Calculated properties

compound & symmetry & system & functional & result \\
\hline
Be$_2$CdZn$_2$S$_5$ & R3m & +3% equibiaxial strain in (11$\bar{2}$0), other strain components zero & DFT-HSE06 & mean NN distance 2.256 Å; minimum distance from Be to its nearest neighbors 2.115 Å; longest Be–X distance (X = first-shell neighbor) 2.342 Å \\
Mg2SbN3 & Cmc21 & on the lattice of Mg2AsN3 & DFT-r2SCAN & mean NN distance 1.944 Å; ⟨d$_{NN}$⟩ (Sb site, 4-fold coordination) 1.949 Å \\
Sc3AlC & P63/mmc & on the lattice of Sc3AlO & DFT-r2SCAN & mean NN distance 2.375 Å; ⟨d$_{NN}$⟩ (C site, 6-fold coordination) 2.194 Å \\
scheelite-type LuAsO$_4$ & - & constrained to the LuVO$_4$ lattice & DFT-r2SCAN & mean NN distance 1.802 Å; ⟨d$_{NN}$⟩ (As site, 4-fold coordination) 1.703 Å \\
Zr$_2$HfN & P6$_3$/mmc & constrained to the Zr$_2$TiN lattice & DFT-r2SCAN & mean NN distance 2.466 Å; ⟨d$_{NN}$⟩ (Hf site, 12-fold coordination) 3.155 Å \\
Ni$_5$SiAs & P4/mmm & constrained to the Ni$_5$GaAs lattice & DFT-r2SCAN & mean NN distance 2.391 Å; ⟨d$_{NN}$⟩ (Si site, 12-fold coordination) 2.486 Å \\
zincblende AlN & - & under uniaxial strain of -3% in the [110] direction, other dimensions fixed & DFT-r2SCAN & mean NN distance 1.866 Å; minimum distance from N to its nearest neighbors 1.866 Å; longest N–X distance (X = first-shell neighbor) 1.881 Å \\
Zr$_2$Ir & I4/mcm & +1.5% [100]/[001] shear strain & DFT-r2SCAN & mean NN distance 2.790 Å; minimum distance from Zr to its nearest neighbors 2.790 Å; longest Zr–X distance (X = first-shell neighbor) 3.703 Å \\
MgMnPt4Au2N2 & I4/mmm & on the lattice of MgMnNi4Au2N2 & DFT-r2SCAN & mean NN distance 2.078 Å; ⟨d$_{NN}$⟩ (Pt site, 2-fold coordination) 1.920 Å \\
YRuAl$_2$ & Cmcm & constrained to the YCoAl$_2$ lattice & DFT-r2SCAN & mean NN distance 2.576 Å; ⟨d$_{NN}$⟩ (Ru site, 9-fold coordination) 2.655 Å \\
AuCuF$_6$ & R$\bar{3}$ & +4.5% [0001]/[11$\bar{2}$0] shear strain & DFT-r2SCAN & mean NN distance 1.948 Å; minimum distance from Cu to its nearest neighbors 1.930 Å; longest Cu–X distance (X = first-shell neighbor) 1.958 Å \\
ZrNbN$_2$ & P$\bar{6}$ & constrained to the ZrWN$_2$ lattice & DFT-r2SCAN & mean NN distance 2.111 Å; average first-shell bond length around the Nb site 2.128 Å \\
SrCu2SiSe2Te2 & C2 & on the lattice of BaCu2SiSe2Te2 & DFT-HSE06 & mean NN distance 2.528 Å; ⟨d$_{NN}$⟩ (Sr site, 12-fold coordination) 3.624 Å \\
Ta$_2$ZrSi$_2$C$_5$ & P3m1 & constrained to the Ta$_2$TiSi$_2$C$_5$ lattice & DFT-r2SCAN & mean NN distance 1.964 Å; ⟨d$_{NN}$⟩ (Zr site, 4-fold coordination) 2.103 Å \\
LiTiPdTl & F-43m & on the lattice of LiTiPdAl & DFT-r2SCAN & mean NN distance 2.652 Å; ⟨d$_{NN}$⟩ (Tl site, 8-fold coordination) 2.652 Å \\
Mg$_2$ZnO$_3$ & P$\bar{6}$m2 & +2% equibiaxial strain in (0001), other strain components zero & DFT-r2SCAN & mean NN distance 2.047 Å; minimum distance from Mg to its nearest neighbors 2.047 Å; longest Mg–X distance (X = first-shell neighbor) 2.126 Å \\
LaPdInGa2 & I-4m2, tetragonal & on the lattice of LaPdHgGa2 & DFT-r2SCAN & mean NN distance 2.704 Å; ⟨d$_{NN}$⟩ (In site, 4-fold coordination) 2.643 Å \\
ZrNbVN$_3$ & Cm & constrained to the TaNbVN$_3$ lattice & DFT-r2SCAN & mean NN distance 2.109 Å; ⟨d$_{NN}$⟩ (Zr site, 6-fold coordination) 2.213 Å \\
FeN$_4$ & P$\bar{1}$ & -3% equibiaxial strain in (001), other strain components zero & DFT-r2SCAN & mean NN distance 1.427 Å; minimum distance from N to its nearest neighbors 1.308 Å; longest N–X distance (X = first-shell neighbor) 1.472 Å \\
NaGaSTe & Cc & constrained to the AgGaSTe lattice & DFT-PBEsol & mean NN distance 2.447 Å; ⟨d$_{NN}$⟩ (Na site, 4-fold coordination) 2.895 Å \\
Mo5Pt & Cmmm & on the lattice of V5Pt & DFT-r2SCAN & mean NN distance 2.533 Å; average first-shell bond length around the Mo site 2.744 Å \\
Cd8S6SeTe & R3m & +2% uniaxial strain along [0001], other dimensions held & DFT-r2SCAN & mean NN distance 2.594 Å; minimum distance from Se to its nearest neighbors 2.645 Å; longest Se–X distance (X = first-shell neighbor) 2.657 Å \\
Ga$_2$AlAs$_3$ & P3m1 & constrained to the Ga$_2$AlP$_3$ lattice & DFT-r2SCAN & mean NN distance 2.361 Å; ⟨d$_{NN}$⟩ (As site, 4-fold coordination) 2.363 Å \\
NiPtSn$_2$ & P$\bar{3}$m1 & constrained to the NiPtBi$_2$ lattice & DFT-r2SCAN & mean NN distance 2.724 Å; ⟨d$_{NN}$⟩ (Sn site, 6-fold coordination) 2.808 Å \\